Simulation summary

| compound | space group | functional | remark | result |
|---|---|---|---|---|
| monoclinic thallium samarium actinium selenide (Tl3SmAc2Se6) | C2/m, no. 12 | HSE06 | 4f levels left out | computed direct band gap 2.35 eV; computed band gap including spin-orbit coupling 2.11 eV; computed minimum direct band gap with spin-orbit coupling 2.21 eV |
| ZnGeSe2 | R3m | r²SCAN+rVV10 | - | CBM effective mass 0.29 m_0 |